Simulation summary

* Y2MgAu4In (space group P4/mmm): r²SCAN resistivity–mean free path product along the worst axis 12.2 ×10⁻¹⁶ Ω m²